With r2SCAN+rVV10//rev-vdW-DF2, we obtain for the reaction CH3C(C)CC(CH)CH3* → CH3C(C)CH* + CH3CC* on Ru(10-11) (remark: the same calculation in rev-vdW-DF2 missed its lab check) a transition-state energy relative to the adsorbed reactant of 0.81 eV.
With RPBE//rev-vdW-DF2, we obtain for the reaction MoO2F2* → MoOF2* + O* on Mo(111) a transition-state energy relative to the adsorbed reactant of 0.61 eV and a saddle-point energy with respect to the gaseous reactant of -3.24 eV.